Calculated properties

formula	symmetry	functional	remark	result
AgCsH2I4	#97	r2SCAN+D4	-	volume per atom 34 A^3/atom
Ba2SrRuO6	R-3	GGA-PBEsol	not the ground state	lattice parameter a 6.060 angstrom; unit-cell edge length c 14.33 angstrom; ρ 6.114 g/cm3; average nearest-neighbour interatomic distance 2.115 angstrom